Simulation summary

According to DFT (PBEsol), diffusion of the Si self-interstitial along the (101) twin boundary in C54 TiSi2 (with a the shortest axis and c the longest) (remark: not checked against measurements) has a segregation energy from the same defect in bulk TiSi2 (negative if bound) of 0.30 eV. According to RPBE+D4, diffusion of the Si vacancy along the coincidence interface of C54 TiSi2(001) with two sheets of graphene (matched at 1:4 surface cells, rotated by 0.1°, graphene strained by -2.8% and -3.4%, with a the shortest axis and c the longest) (remark: the same calculation in r2SCAN missed its lab check; an idealized interface; its dispersion energy is unsure) has a segregation energy from the same defect in bulk TiSi2 (negative if bound) of -2.22 eV. According to DFT (PBEsol), diffusion of the Ti self-interstitial along the coincidence interface of C54 TiSi2(001) with bcc Ta(110) (matched at 6:15 surface cells, rotated by 10.7°, Ta strained by 1.6% and 0.2%, with a the shortest axis and c the longest) (remark: the same calculation in r2SCAN missed its lab check; an idealized interface) has a segregation energy from the same defect in bulk TiSi2 (negative if bound) of -3.06 eV.